Simulation summary

Task: estimate the TASK on r2SCAN geometries result for substitutionally Si-doped Zn2SnO4 (P4122) (6.25% of Zn sites, 1.5×10²¹ cm⁻³) (periodic array of neutral dopants, site beside 4 O, at the undoped r2SCAN lattice, site symmetry 2, no spin-orbit coupling) (remark: not checked against measurements; another form is close in energy, and other methods may prefer it).
Answer: height of the Fermi level above the conduction band bottom in the undoped crystal with the same free-electron density and a uniform neutralising background 1.841 eV

Task: estimate the DFT (r2SCAN) result for F-43m BAs containing 5.7×10²⁰ cm⁻³ of Te_As defects (1.56% of As sites) (periodic array of neutral dopants, at the undoped r2SCAN lattice, no spin-orbit coupling) (remark: not checked against measurements).
Answer: electron Fermi energy (EF − Ec) from the unperturbed host band structure at the same carrier concentration 0.199 eV and rigid-band density of states at the Fermi level of the undoped host at the same electron concentration 4.6e+21 per eV per cm³

Q: What does LAK on r2SCAN geometries give for F-43m InSb containing 9.0×10²⁰ cm⁻³ of Si_In defects (6.25% of In sites) (periodic array of neutral dopants, at the undoped r2SCAN+rVV10 lattice, no spin-orbit coupling) (remark: not checked against measurements; the sampled k-points may miss some valleys)?
A: The height of the Fermi level above the conduction band bottom in the undoped crystal with the same free-electron density and a uniform neutralising background is 0.996 eV.

Q: What does LAK on r2SCAN+rVV10 geometries give for 2H-MoSe2 (P63/mmc) with a substitutional Br_Se density of 6.7×10²⁰ cm⁻³ (2.08% of the Se sublattice) (bulk layered crystal, periodic array of neutral dopants, at the undoped r2SCAN+rVV10 lattice, no spin-orbit coupling) (remark: not checked against measurements)?
A: The electron Fermi energy (EF − Ec) from the unperturbed host band structure at the same carrier concentration is 0.130 eV and the rigid-band density of states at the Fermi level of the undoped host at the same electron concentration is 8.2e+21 per eV per cm³.

Q: What does DFT (r2SCAN) give for anatase TiO2 (I41/amd) containing 1.8×10²¹ cm⁻³ substitutional W on Ti sites (6.25% site fraction) (periodic array of neutral dopants, at the undoped r2SCAN lattice, no spin-orbit coupling) (remark: not checked against measurements)?
A: The height of the Fermi level above the conduction band bottom in the undoped crystal with the same free-electron density and a uniform neutralising background is 0.620 eV.

Task: estimate the DFT (r2SCAN) result for In2O3 (Ia-3) with Te on 3.12% of the In sites (9.5×10²⁰ cm⁻³) (periodic array of neutral dopants, site beside 6 O, at the undoped r2SCAN lattice, site symmetry 3, no spin-orbit coupling) (remark: not checked against measurements; another form is close in energy, and other methods may prefer it).
Answer: electron Fermi energy (EF − Ec) from the unperturbed host band structure at the same carrier concentration 1.207 eV and rigid-band density of states at the Fermi level of the undoped host at the same electron concentration 1.6e+21 per eV per cm³

Task: estimate the LAK on r2SCAN geometries result for SnO2 (tetragonal, P42/mnm) with 1.04% Br occupancy of the O site (5.7×10²⁰ cm⁻³) (periodic array of neutral dopants, at the undoped r2SCAN lattice, site symmetry mm2, no spin-orbit coupling) (remark: not checked against measurements; another form is close in energy, and other methods may prefer it).
Answer: height of the Fermi level above the conduction band bottom in the undoped crystal with the same free-electron density and a uniform neutralising background 0.862 eV

Q: What does DFT (r2SCAN) give for MgZnO2 (Pmc21) with Mo on 6.25% of the Zn sites (1.3×10²¹ cm⁻³) (ordered alloy, periodic array of neutral dopants, at the undoped r2SCAN lattice, site symmetry 1, no spin-orbit coupling) (remark: not checked against measurements; another form is close in energy, and other methods may prefer it; dopant states pin the Fermi level, so the carrier count is an estimate)?
A: The electron Fermi energy (EF − Ec) from the unperturbed host band structure at the same carrier concentration is 0.342 eV and the rigid-band density of states at the Fermi level of the undoped host at the same electron concentration is 8.3e+20 per eV per cm³.

Task: estimate the LAK on r2SCAN geometries result for F-43m BAs containing 5.7×10²⁰ cm⁻³ of Se_As defects (1.56% of As sites) (periodic array of neutral dopants, at the undoped r2SCAN lattice, no spin-orbit coupling) (remark: not checked against measurements).
Answer: εF − εc 0.171 eV

Task: estimate the DFT (r2SCAN) result for Te-substituted InGaZnO4 (R3m, 11.1% of the In sublattice, 1.4×10²¹ cm⁻³) (crystal with Ga and Zn in separate layers, periodic array of neutral dopants, at the undoped r2SCAN lattice, site symmetry m, no spin-orbit coupling) (remark: not checked against measurements; another form is close in energy, and other methods may prefer it).
Answer: εF − εc 1.006 eV

Task: estimate the TASK on r2SCAN geometries result for ZnSe (F-43m) with 6.25% of the Se atoms replaced by Cl (1.4×10²¹ cm⁻³) (periodic array of neutral dopants, at the undoped r2SCAN lattice, no spin-orbit coupling) (remark: not checked against measurements; the sampled k-points may miss some valleys).
Answer: height of the Fermi level above the conduction band bottom in the undoped crystal with the same free-electron density and a uniform neutralising background 1.226 eV

Task: estimate the DFT (r2SCAN) result for In2O3 (cubic, Ia-3) with a substitutional Nb content of 4.8×10²⁰/cm³ (1.56% of In lattice sites) (periodic array of neutral dopants, site beside 6 O, at the undoped r2SCAN lattice, site symmetry 2, no spin-orbit coupling) (remark: not checked against measurements; the Fermi level is uncertain).
Answer: εF − εc 1.181 eV